{"compound": "IrRh₃", "space_group": "I4/mmm, No. 139", "method": "DFT-r2SCAN", "V/N [A^3/atom]": 14}